{"formula": "Zn4SSe2Te", "sg": "P3m1", "case": "+2.4% biaxial strain in the (0001) plane, other dimensions held", "xc": "DFT-r2SCAN", "average nearest-neighbor distance ⟨dNN⟩ [Å]": 2.466, "d_min(Se–first shell) [Å]": 2.480, "d_max from Se to its first coordination shell [Å]": 2.511}
{"formula": "O'3-NaNiO2", "sg": "C2/m", "case": "-3.6% biaxial strain in the (001) plane, other dimensions held", "xc": "DFT-r2SCAN", "average nearest-neighbor distance ⟨dNN⟩ [Å]": 1.962, "d_min(O–first shell) [Å]": 1.870, "d_max from O to its first coordination shell [Å]": 1.870}
{"formula": "orthorhombic Ga3N2As", "sg": "Imm2", "case": "+6.75% shear deformation between [100] and [010]", "xc": "DFT-PBE", "average nearest-neighbor distance ⟨dNN⟩ [Å]": 2.061, "d_min(As–first shell) [Å]": 2.381, "d_max from As to its first coordination shell [Å]": 2.432}
{"formula": "LaSbTe", "sg": "P4/nmm", "case": "+1.6% biaxial strain in the (110) plane, other dimensions held", "xc": "DFT-PBE", "average nearest-neighbor distance ⟨dNN⟩ [Å]": 3.218, "d_min(Te–first shell) [Å]": 3.262, "d_max from Te to its first coordination shell [Å]": 3.441}
{"formula": "SnPbSSe", "case": "2D form, ε_biax = -0.75% in plane", "xc": "DFT (LDA)", "average nearest-neighbor distance ⟨dNN⟩ [Å]": 2.665, "vertical distance between the top and bottom atoms [Å]": 2.832, "d_min(S–first shell) [Å]": 2.644, "d_max from S to its first coordination shell [Å]": 2.730}
{"formula": "CaTiO2Te", "sg": "P3m1", "case": "+6.75% shear strain between [0001] and [1-100]", "xc": "DFT-PBE", "average nearest-neighbor distance ⟨dNN⟩ [Å]": 2.211, "d_min(O–first shell) [Å]": 1.906, "d_max from O to its first coordination shell [Å]": 2.692}
{"formula": "HgGaSSe", "case": "2D form, ε_biax = -1% in plane", "xc": "DFT-PBE", "average nearest-neighbor distance ⟨dNN⟩ [Å]": 2.520, "vertical distance between the top and bottom atoms [Å]": 5.682, "d_min(Se–first shell) [Å]": 2.861, "d_max from Se to its first coordination shell [Å]": 2.861}
{"formula": "SnPb", "sg": "Fm-3m", "case": "on the lattice of SnSb", "xc": "DFT-PBEsol", "average nearest-neighbor distance ⟨dNN⟩ [Å]": 3.046, "mean Pb-site bond distance (CN = 6) [Å]": 3.046}
{"formula": "rhombohedral Hf2ZrNb2N5", "sg": "R-3m", "case": "(0001) biaxial strain, ε∥ = +2%, ε⊥ = 0", "xc": "DFT-PBE", "average nearest-neighbor distance ⟨dNN⟩ [Å]": 2.270, "d_min(N–first shell) [Å]": 2.257, "d_max from N to its first coordination shell [Å]": 2.348}
{"formula": "monoclinic Ge2SSe", "sg": "P21/m", "case": "+4.5% shear deformation between [100] and [010]", "xc": "rev-vdW-DF2", "average nearest-neighbor distance ⟨dNN⟩ [Å]": 2.488, "d_min(Se–first shell) [Å]": 2.564, "d_max from Se to its first coordination shell [Å]": 2.597}
{"formula": "monoclinic Sn8S7Se", "sg": "P2/m", "case": "same cell size and shape as Pb8S7Se", "xc": "DFT-r2SCAN", "average nearest-neighbor distance ⟨dNN⟩ [Å]": 2.882, "mean Sn-site bond distance (CN = 6) [Å]": 3.002}
{"formula": "m-zirconia", "case": "(001) biaxial strain, ε∥ = +2%, ε⊥ = 0", "xc": "DFT-PBEsol", "average nearest-neighbor distance ⟨dNN⟩ [Å]": 2.108, "d_min(O–first shell) [Å]": 2.075, "d_max from O to its first coordination shell [Å]": 2.321}
{"formula": "trigonal Sn2GeSe3", "sg": "P-3m1", "case": "+3% shear deformation between [11-20] and [0001]", "xc": "DFT-PBE", "average nearest-neighbor distance ⟨dNN⟩ [Å]": 2.907, "d_min(Sn–first shell) [Å]": 2.970, "d_max from Sn to its first coordination shell [Å]": 3.050}
{"formula": "monoclinic TiV3O8", "sg": "C2/m", "case": "+1.5% shear deformation between [100] and [010]", "xc": "DFT-PBEsol", "average nearest-neighbor distance ⟨dNN⟩ [Å]": 1.900, "d_min(O–first shell) [Å]": 1.887, "d_max from O to its first coordination shell [Å]": 1.965}
{"formula": "monoclinic HfZrCl8", "sg": "P2", "case": "+2.25% shear deformation between [100] and [010]", "xc": "PBE+D3(BJ)", "average nearest-neighbor distance ⟨dNN⟩ [Å]": 2.388, "d_min(Zr–first shell) [Å]": 2.320, "d_max from Zr to its first coordination shell [Å]": 2.682}
{"formula": "tetragonal NaLiI6O16", "sg": "P-4", "case": "(100) biaxial strain, ε∥ = +1.6%, ε⊥ = 0", "xc": "DFT-PBE", "remark": "doubtful: the cell may not be fully relaxed", "average nearest-neighbor distance ⟨dNN⟩ [Å]": 1.892, "d_min(Li–first shell) [Å]": 2.315, "d_max from Li to its first coordination shell [Å]": 2.315}
{"formula": "CrSiTe3 (chromium silicon telluride)", "case": "2D form, ε_biax = +3% in plane", "xc": "DFT-PBE", "average nearest-neighbor distance ⟨dNN⟩ [Å]": 2.566, "vertical distance between the top and bottom atoms [Å]": 3.352, "d_min(Cr–first shell) [Å]": 2.815, "d_max from Cr to its first coordination shell [Å]": 2.815}
{"formula": "hexagonal CrNiAs", "sg": "P-62m", "case": "+6.75% shear deformation between [11-20] and [1-100]", "xc": "DFT-PBEsol", "average nearest-neighbor distance ⟨dNN⟩ [Å]": 2.356, "d_min(Ni–first shell) [Å]": 2.273, "d_max from Ni to its first coordination shell [Å]": 2.882}
{"formula": "elpasolite Cs2LiLaCl6", "sg": "Fm-3m", "case": "on the lattice of Cs2LiYCl6", "xc": "DFT-PBE", "average nearest-neighbor distance ⟨dNN⟩ [Å]": 2.814, "mean La-site bond distance (CN = 6) [Å]": 2.755}
{"formula": "ScGe2SbSe5", "case": "2D form, ε_biax = -3% in plane", "xc": "DFT-PBEsol", "average nearest-neighbor distance ⟨dNN⟩ [Å]": 2.702, "vertical distance between the top and bottom atoms [Å]": 13.35, "d_min(Se–first shell) [Å]": 2.581, "d_max from Se to its first coordination shell [Å]": 2.961}
{"formula": "SnTiSSe3", "sg": "P3m1", "case": "on the lattice of SnGeSSe3", "xc": "r2SCAN+D3(BJ)", "average nearest-neighbor distance ⟨dNN⟩ [Å]": 2.593, "mean Ti-site bond distance (CN = 6) [Å]": 2.579}
{"formula": "orthorhombic Ta5V3N8", "sg": "Fmm2", "case": "+2.25% shear deformation between [001] and [100]", "xc": "DFT-r2SCAN", "average nearest-neighbor distance ⟨dNN⟩ [Å]": 2.138, "d_min(N–first shell) [Å]": 2.123, "d_max from N to its first coordination shell [Å]": 2.225}
{"formula": "tetragonal BiBa2NbO6", "sg": "P4/mmm", "case": "same cell size and shape as YBa2NbO6", "xc": "DFT-PBEsol", "average nearest-neighbor distance ⟨dNN⟩ [Å]": 2.220, "mean Bi-site bond distance (CN = 6) [Å]": 2.174}
{"formula": "tetragonal MoFeGa", "sg": "I4mm", "case": "uniaxially strained by +3.6% along [001], zero transverse strain", "xc": "DFT-PBEsol", "remark": "doubtful", "average nearest-neighbor distance ⟨dNN⟩ [Å]": 2.526, "d_min(Ga–first shell) [Å]": 2.513, "d_max from Ga to its first coordination shell [Å]": 3.093}